compound & symmetry & system & lab value & method & remark & result \\
\hline
gallium monosulfide & Pnnm, #58 & +1% [100] uniaxial strain & unstrained GaS (P63/mmc): refractive index = 2.715 (at 633 nm); unstrained GaS (hexagonal, P63/mmc): electronic permittivity = 5.3 (along c) & DFT (r2SCAN) & - & minimum optical phonon frequency ω_min at the Γ point (imaginary modes negative) 67.73 cm-1; average ε∞ 6.319; polarization-averaged long-wavelength refractive index 2.514 \\
SrCaFe4Ge4 & Cmmm & - & - & optB88-vdW & - & calculated E_gap 0.00 eV \\
cubic perovskite strontium metasilicate & - & ε = +3% along [110], all other strain components zero & - & rigid-ion Morse (force field) & - & elastic strain energy 11.48 meV per atom; uniaxial stress σ (positive in tension) 11.32 GPa \\
Ag1 Sn2 & Fm-3m, #225 & - & - & rSCAN & doubtful & density of states within about 0.2 eV of the Fermi energy 0.498 states/eV per atom; average band velocity magnitude at EF 10.92 10⁵ m/s \\
B1 Cu3 Mg1 & Pm-3m, #221 & lattice parameters set to MgNi3B values & - & LAK & - & density of states within about 0.2 eV of the Fermi energy 0.300 states/eV per atom \\
Cd2 Gd2 Ge4 Ni1 Pt1 & C222, #21 & - & - & DFT (PBEsol) & - & ΔHf -0.54 eV per atom \\
N1 O1 Sb1 Th2 & P3m1, #156 & lattice parameters set to Th2NAsO values & - & hybrid DFT (HSE06) & - & calculated E_gap 0.60 eV \\
Pt1 Te1 & Cmcm, #63 & - & - & DFT (r2SCAN) & - & resistivity ρ at 300 K 11.4 μΩ-cm \\
MgPb3S2Se2 & Pmm2 & - & - & vdW-DF2 & - & volume per atom 29.2 Å^3/atom \\
ordered Cd0.4Mg0.6S0.4Te0.6 & R3m, #160 & biaxially strained by +2% in the (0001) plane & - & PET-MAD-S 1.6 (machine-learned potential) & without LO-TO splitting & highest optical phonon frequency at Γ 309 cm-1 \\
ordered CoNiAs0.25P0.75 & I4mm, #107 & - & - & DFT (r2SCAN) & - & calculated density 7.842 g cm⁻³; average distance from each atom to its closest neighbor 2.173 Å; a 4.919 Å; length of lattice vector c 11.17 Å; P–neighbour distance averaged over the 5 closest atoms 2.188 Å; As–neighbour distance averaged over the 5 closest atoms 2.274 Å \\
Ga3AlP2Bi2 & P3m1 & - & - & DFT (r2SCAN) & - & volume per atom 25.7 Å^3/atom \\